First-principles data

formula	symmetry	functional	result
Nb3B2	P4/mbm	DFT (r2SCAN)	phonon-limited resistivity at 300 K along the most conductive direction (r2SCAN, with any spin-orbit correction) 6.50 μΩ-cm
AuGeTe	Pca21	r2SCAN+rVV10	calculated band gap 0.00 eV